Simulation summary

Compound	System	Theory	Remark	ΔE_diss(0 K) [eV]
gas-phase dissociation SnF(dmamp) → SnF + dmamp	dmamp: 1-dimethylamino-2-methyl-2-propoxo	PBE0-D3(BJ)//ωB97X-D3(BJ)	not checked against measurements	4.09